Simulation summary

r2SCAN+rVV10 with HSE06 band edges gives interstitial Li in BiSbTe3 (P2/m) (an ordered alloy, in the growth that favours it most, with chemical potentials relative to the elements of -1.66 eV for Li) (remark: an unsure finite-size correction; a lower state may be missing; not checked against measurements) an E_form at the VBM (q = +1) of 0.07 eV and a formation energy for E_F in the middle of the band gap of 0.38 eV.

r2SCAN with HSE06 band edges + a hydrogenic model with r2SCAN's band mass predicts that an Er-on-Zn substitution in ordered Mg0.125Zn0.875Se (F-43m, No. 216) (ordered alloy, 4-fold Se-coordinated 4b site, mean host bond length 2.47 Å, optimal growth conditions for incorporation on this site, μ(Er) = -2.82 eV and μ(Zn) = 0 eV with respect to the elements) (remark: the guest's 4f shell is frozen; not checked against measurements) has an E_form at the VBM (q = 0) of 2.06 eV.

r2SCAN with HSE06 band edges predicts that Ca on Hf's site in HfZrO4 (Cmmm) (in the growth that favours it most, with chemical potentials relative to the elements of -5.74 eV for Ca and -9.21 eV for Hf) (remark: the host itself is unstable; the chemical potentials are unsure; not checked against measurements) has an E_form at the VBM (q = -2) of 5.20 eV and a formation energy for E_F in the middle of the band gap of -0.10 eV.

r2SCAN+rVV10 with HSE06 band edges predicts that a Ru-on-Pb substitution in B1 PbSe (best-case growth conditions for incorporation, μ_Ru = 0 eV and μ_Pb = -0.51 eV with the elemental standard states as zero) (remark: not checked against measurements) has an E_form at the VBM (q = +3) of 1.71 eV, an E_form at the VBM (q = +2) of 1.73 eV, an E_form at the VBM (q = +1) of 1.90 eV, an E_form at the VBM (q = 0) of 2.40 eV, an E_form at the VBM (q = -1) of 3.45 eV and an E_form at the VBM (q = -2) of 4.23 eV.